Simulation summary

formula & symmetry & theory & remark & ω_max(Γ) [cm⁻¹] \\
\hline
orthorhombic FeS & Cmme & r²SCAN+rVV10 & without LO-TO splitting & 353 \\
orthorhombic MnInZrS3 & Cmcm & r²SCAN & has imaginary modes; without LO-TO splitting & 338 \\
trigonal BaSr2Sb2 & P-3m1 & r²SCAN+rVV10 & without LO-TO splitting & 138 \\
ZrCuSiAs-type CaFeAsF & - & r²SCAN & without LO-TO splitting & 341 \\